First-principles data

We ran DFT (PBEsol) on the band of the C-H stretch of CH3 bonded to Si (the lower in wavenumber of 2 such; one mode per cell) at the reacting site after the step SiMe3* → SiMe2* + Me* (earlier: SiMe3(NMe2) dissociates at its bond to NMe2) on clean (0001) surface of ruthenium (simulation cell of 1.0 nm²) (remark: such values missed their lab check in r2SCAN+rVV10; the product may have lower forms) and found that its ω_harm is 2533 cm⁻¹.
When an O atom (neighbours Ga at 1.84 Å (which has 4 O), Ga at 1.87 Å (5 O), Ga at 1.91 Å (4 O)) in amorphous In-Ga oxide (In:Ga = 1:2) (defect-free, quenched sample 8, 1 eV broadening, energy scale calibrated to ZnO's measured peak) is calculated with r²SCAN with a full core hole (remark: such values missed their lab check; a learned potential made the glass), the O K-edge absorption onset at a cross section of 0.25 Mb is 533.47 eV, the normalized first moment of the O K-edge XAS spectrum over 528–548 eV is 538.91 eV and the energy of the sole O K-edge XANES peak is 535.9 eV.
We ran r2SCAN meta-GGA on interstitial Nb in amorphous Ru50Ti50 (initial guess: largest voids, structure relaxed, mean across sites) (remark: this method missed its lab check; a learned potential made the glass; single hops understate the barrier to diffusion) and found that its Em of the easiest single hop is 1.32 eV.
When the oxygen-vacancy–fluorine complex near the interface of o-Hf0.5Zr0.5O2(100) grown on a-SiO2 (distance from interface 1 into the amorphous SiO2: 1.9 Å) is calculated with TASK (remark: one site in one model; a metastable level in HSE06; the same calculation in HSE06 missed its lab check), the ε(+1/0) above the valence band of orthorhombic-phase Hf0.5Zr0.5O2 is 4.12 eV and the ε(0/-1) above the valence band of orthorhombic-phase Hf0.5Zr0.5O2 is 1.38 eV.
We ran r²SCAN+rVV10 on CF4/m-HfO2(001) (clean surface) (undissociated, 0.95 molecules/nm²) (remark: not checked against measurements; the surface is metastable, as it has a lower form) and found that its energy of adsorption, negative when adsorption is favorable is -0.40 eV.
We ran DD-PBE0 on r²SCAN geometries on interstitial Mg in amorphous CaMgSi2O6 (lowest-energy site per supercell, averaged over supercells) (remark: not checked against measurements; a learned potential made the glass) and found that its transition level ε(2+/0) measured from the VBM is 5.70 eV.
When V_O + S near the interface of a-La2O3 on a-SiO2 (distance from interface 1 into the amorphous La2O3: 1.8 Å) is calculated with HSE06 hybrid DFT (remark: one site in one model; the defect moves or rebonds away from this site; its depth differs with its charge; this method missed its lab check), the one third of the trace of the 139La hyperfine tensor A, atom with the most spin, charge state +5 is 164.1 MHz.
We ran RPBE//rev-vdW-DF2 on the reaction SiHC(CH3)(NCH3)2* → SiC(CH3)(NCH3)2* + H* on Ni/Si-terminated NiSi(010) (axes b < a < c) (remark: the surface itself rearranges) and found that its ETS − EIS, with the adsorbed reactant as initial state is 0.45 eV.
We ran rev-vdW-DF2 on the reaction AlI3* → AlI2* + I* on Al/Rh-terminated RhAl(110) precovered with 4.9 I per nm² (A = 1.01 nm²) (remark: this method missed its lab check on clean surfaces' barriers; the barrier may be too high, as the path starts above the reactants' lowest state; any barrier to entering the layer is left out; no saddle, and the path may rise further) and found that its peak energy of the proposed reaction pathway with respect to the gaseous reactant is -0.25 eV.
We ran TASK on r²SCAN geometries on Hf-doped GaAs (F-43m, 6.25% of Ga sites substituted, 1.4×10²¹ cm⁻³) (periodic dopants in charge state q = 0, undoped lattice parameters from r2SCAN, w/o SOC) (remark: not checked against measurements) and found that its calculated first moment of the majority-spin Hf d-derived in-gap band, measured from the VBM is 1.73 eV, its calculated lower edge of the majority-spin in-gap Hf d band relative to the VBM is 1.49 eV, its calculated top of the spin-majority Hf d states within the gap relative to the valence band maximum is 1.90 eV, its filling of the majority-spin Hf d level in the gap is 49 % and its Hf site-projected fraction of the majority-channel Hf d-like gap level is 64 %.
We ran rev-vdW-DF2 on the reaction cyclo[C(CH3)(Si)CHCHCHCH]* → (MeCp)* + Si* on Si-terminated HfSi(210) (axes b < c < a) (remark: the barrier may be too low, as DFT didn't follow the whole path) and found that its length of the breaking C-Si bond in the transition state is 2.44 Å, its abs(ν_imag) at the TS, rigid slab is 37 cm⁻¹, its net Bader charge of the adsorbate at the transition state is -0.53 e and its ZPE difference between transition state and initial state is -0.03 eV.
We ran r²SCAN+rVV10 on a short-circuited metal-insulator-metal stack (metal: Mo(110), insulator: wurtzite Al0.67Sc0.33N(0001)) (8 cation planes thick, ordered alloy with zigzag chains of the rarer cation, bcc Mo strained to fit the film, abrupt single-domain model, polarized from bottom to top, with one N moved from the film's outermost layer into the electrode at the bottom interface, one per 83 Å², neutral cell, planes counted from the interface that the polarization points away from) (remark: not checked against measurements) and found that its local band energy relative to EF in cation plane 1, with the defect minus without is -0.04 eV, its local band energy relative to EF in cation plane 2, with the defect minus without is 0.03 eV, its local band energy relative to EF in cation plane 3, with the defect minus without is 0.06 eV, its local band energy relative to EF in cation plane 4, with the defect minus without is 0.05 eV, its local band energy relative to EF in cation plane 5, with the defect minus without is 0.03 eV and its local band energy relative to EF in cation plane 6, with the defect minus without is 0.02 eV.
We ran LAK with a full core hole on r²SCAN geometries on an O atom (neighbours Zn at 1.93 Å (which has 4 O), In at 2.07 Å (6 O), In at 2.12 Å (6 O)) in amorphous InZnO_x (In/Zn = 1/3) (quenched, defect-free, sample ID 5, 1 eV broadening applied, energy calibrant: measured ZnO peak) (remark: not checked against measurements; a learned potential made the glass) and found that its O K-edge XANES peak height (absolute cross section, peak 1 of 5) is 1.00 Mb, its oxygen K-edge photoabsorption cross section at peak 2 of 5 is 0.71 Mb, its σ_abs at the 3rd of 5 O K-edge peaks is 0.55 Mb, its absolute height of the 4th of 5 oxygen K-edge XAS peaks is 0.41 Mb and its absolute height of the 5th of 5 oxygen K-edge XAS peaks is 0.37 Mb.
When the reaction Si-Si + H2 → Si-H + H-Si of one molecule with one Si-Si bond in Si-rich a-SiN:H with 13 at.% H (Si52N56H16 model) (at one 2.43 Å bond picked as typical, with the attacked Si bonded to 1 H, 2 N and 1 Si, and the leaving Si to 3 N and 1 Si at angles of 91°, 98° and 145° to the bond, in the product) is calculated with r²SCAN+rVV10 (remark: the glass is a bond-switching model), the attacked-Si Bader charge is 2.87 e, the net atomic charge of the leaving Si from Bader analysis is 2.98 e, the Bader charge of the molecule's attacking hydrogen is -0.65 e and the Bader charge of the transferred hydrogen is -0.67 e.
We ran RPBE//rev-vdW-DF2 on the bond-breaking step Ir(CH2CHCH2)3* → Ir(CH2CHCH2)2(CH2CCH2)* + hydrogen adatom on iridium (111) with a preadsorbed CH2CHCH2 density of 3.1 nm⁻² (A = 1.61 nm²) (remark: the reactant is unbound in this method, so this means little) and found that its ETS − EIS, with the adsorbed reactant as initial state is 0.88 eV.
We ran r2SCAN meta-GGA on Na_Zn–Ag_Zn in wurtzite zinc(II) oxide (space group #186) (charge -1, Cs symmetry, atom: the defect's Na, with 4 O as neighbours) and found that its largest eigenvalue of the on-site force-constant matrix (all other atoms held fixed) is 7.27 eV/Å², its on-site force constant along the intermediate principal axis (all other atoms fixed) is 6.62 eV/Å² and its on-site IFC (softest axis, other atoms fixed) is 6.05 eV/Å².